Simulation summary

crystal  case  functional  remark  transition level below conduction band (+1/-1) [eV]  transition level above valence band (+1/-1) [eV]
one N atom replacing one O atom in a-InGaZnO₄  oxygen position formerly bound to one zinc (1.97 Å) and three indium atoms (2.06, 2.20, 2.21 Å)  HISS  a learned potential made the glass; not checked against measurements, and a related check on crystals missed; one site in one model  1.89  1.38